Computed values

PBEsol gives neutral magnesium on the tin site in monoclinic SnMgSi₂O₆ (C2/c) (60-atom host supercell, chemical potentials taken from the elemental phases) a defect formation energy of -2.60 eV.
r²SCAN predicts that a neutral C interstitial in MgPt2Ga (P63/mmc) (32-atom cell, from the pure elements) has a defect formation energy of 2.66 eV.
LDA predicts that a phosphorus-for-carbon substitution (site 4 of 8) in trigonal TiSi₃C₄ (P3m1) (doped with 12.5% phosphorus) (remark: doubtful) has a net spin moment of the cell of 0.000 μB and a largest spin moment on one atom of 0.000 μB.
r²SCAN gives a gallium-for-tin substitution in orthorhombic SnBePAs (I2₁2₁2₁) (substituted fraction x = 1/8) a lattice constant a of 5.474 Å, a lattice constant b of 5.465 Å, a lattice constant c of 11.07 Å, a mean distance from the doped site to its 4 nearest neighbours of 2.429 Å and a change in volume per atom of -1.608 %.
EAM (force field) predicts that cubic Al₄Ag₅Ni₃Ti₄ (P-43m) has a volume of 16.7 Å³/atom.
HSE06 predicts that a phosphorus-for-silicon substitution in orthorhombic Mg₂Li₄SiGe (Cmm2) (substituted fraction x = 1/4) (remark: doubtful) has a net spin moment of the cell of 0.000 μB and a largest spin moment on one atom of 0.000 μB.
HSEsol gives the (100) surface of CsNa2H3 (Immm) (8.2 Å film) a theoretical band gap of 3.75 eV.
HSE06 predicts that a hafnium-for-lanthanum substitution in tetragonal Cu₂La₂O₅ (P4₂/m) (substituted fraction x = 1/8) (remark: doubtful: the cells may differ in a second way, such as a distortion that only some of them made, so their differences needn't come from the stated change) has a substitution energy of -0.68 eV.
HSE06 gives the (110) surface of Zr3Fe2Rh (P4/mmm) (9.0 Å film) (remark: doubtful) a work function of 3.99 eV.
PBEsol predicts that triclinic NbCaO₄ (P-1) has an energy of formation of -2.76 eV/atom.
PBEsol gives monoclinic VTa₂O₆ (C2/m) an elastic Debye temperature of 392.9 K.
PET-OMAD-S (machine-learned potential) gives monoclinic Mo₃Ta₃CN₅ (P2) a shear modulus (Hill average) of 187.0 GPa, a Young's modulus (Hill average) of 472.2 GPa, a highest zone-centre vibration of the computed cell of 663.9 cm⁻¹, an energy of mixing from TaMoN2 and TaMoC2 in the Pmm2 structure of -34.27 meV/atom, a Poisson's ratio (Hill average) of 0.262 and a longitudinal speed of sound in a polycrystal of 6.887 km/s.
HSE06 gives Hg substituting for Ga (12-fold site) in Y7Ga3N2 (P2/m) (1 in 6) a density of states within about 0.4 eV of the Fermi level of 0.310 states/eV per atom.
EV93 predicts that a germanium-for-aluminum substitution (site 1 of 2) in monoclinic ordered Sc₀.₆₂₅Al₀.₃₇₅N (P2/m) (substituted fraction x = 1/6) has a theoretical widest gap near the Fermi level of 0.691 eV and a theoretical gap between filled and empty levels of 0.000 eV.
EAM (force field) gives hexagonal Pd₃Pt₃Mo (P6₃/m) a bulk modulus of 219 GPa.
HSEsol predicts that the trigonal MoVC (11-20) surface (P3m1) (film 5.9 angstroms in thickness) has a density of states within about 0.2 eV of the Fermi level of 0.460 states/eV per atom.
PBEsol predicts that a slab cut parallel to the (110) plane of PtLa (ca. 13 Å thick) has a work function of 3.29 eV.
PBEsol predicts that the tetragonal Al₂PdMn (110) surface (P4/mmm) (film 6.0 angstroms in thickness) has a surface energy of 1.90 J/m2.
HSE06 gives the rhombohedral Zr₃O₂ (10-11) surface (R-3c) (film 13.8 angstroms in thickness) a theoretical band gap of 0.00 eV.
HSE06 gives tetragonal Ni₃CuTi₁₂ (I4/mmm) a density of states within about 0.4 eV of the Fermi level of 0.843 states/eV per atom.
HSE06+D3(BJ) gives an aluminum-for-tin substitution in trigonal SnHf₂S₃Se₃ (P3m1) (substituted fraction x = 1/4) (remark: doubtful: it includes the strain energy of another functional's geometry) a substitution energy of -0.40 eV.
r²SCAN gives the tetragonal CuPd₂V (110) surface (P4/mmm) (film 7.7 angstroms in thickness) a mean distance to the nearest neighbour of 2.527 Å, a distance between the film's outermost nuclei of 5.895 Å and a shortest distance between two atoms of 2.477 Å.
AM05 gives a neutral tin monovacancy in orthorhombic SnCa₃F₂ (Cmcm) (24-atom supercell) (remark: doubtful: the moment doesn't fit the electron count, so bands are partly filled on this k-mesh) a net spin moment of the cell of 1.535 μB and a largest spin moment on one atom of 0.037 μB.
SCAN+rVV10 gives cubic PtCaSr (F-43m) a theoretical gap between filled and empty levels of 0.000 eV.
mBEEF predicts that Hf2SnSe6 (C2/m) (remark: doubtful: it includes the strain energy of another functional's geometry) has an energy of formation of -1.01 eV/atom.
PBEsol gives a slab cut parallel to the (110) plane of PdY₅Te₄ (thickness: approx. 13 Å, indexing: ordered cell, substitution: S for outermost Te) a theoretical band gap of 0.00 eV.
r²SCAN gives Sn substituting for Ge in MgAg2GeS4 (I-4) (1 in 5) a lattice constant a of 5.768 Å, a lattice constant c of 10.90 Å, a mean distance from the doped site to its 4 nearest neighbours of 2.408 Å and a change in volume per atom of 1.302 %.
AM05 gives C substituting for N (site 1 of 4) in Sn3Ge2SiN8 (R3m) (1 in 32) a net spin moment of the cell of 1 μB and a largest spin moment on one atom of 0.210 μB.
r²SCAN predicts that an oxygen-for-nitrogen substitution in trigonal In₃Y₉N₂ (P-3m1) (substituted fraction x = 1/4) has a lattice constant a of 6.832 Å, a lattice constant c of 8.390 Å, a mean distance from the doped site to its 6 nearest neighbours of 2.408 Å and a change in volume per atom of -0.331 %.
rVV10 predicts that a neutral sulfur monovacancy (site 3 of 3) in trigonal GaIn₇Se₅S₃ (P3m1) (48-atom supercell) has a theoretical widest gap near the Fermi level of 0.279 eV and a theoretical gap between filled and empty levels of 0.279 eV.
HSE06 gives a silicon-for-aluminum substitution in tetragonal AlRu₄Sc₂Mg (P4/mmm) (substituted fraction x = 1/4) a substitution energy of -0.60 eV.
r²SCAN predicts that SrCaCuSb (I-4m2) has an elastic Debye temperature of 234.1 K.